| crystal | symmetry | system | functional | remark | a_iso(¹⁷O) [MHz] | ¹⁷O axial hyperfine parameter b with A∥ = a + 2b [MHz] | CQ(¹⁷O) [MHz] | Voronoi spin population of the atom [electrons] |
|---|---|---|---|---|---|---|---|---|
| α-quartz silicon dioxide | No. 154 | Al-for-Si substitution (Al(Si)), charge +1, spin 1, about C2 symmetry, nucleus: O with 2 Si at 1.59 to 1.63 Å, 2.54 Å from the atom with the most spin, mean of 2 alike | PBEsol on HSE06 geometries | HSE06, which gave the structure, may spread the hole too far | -3.00 | -6.80 | -4.37 | 0.083 |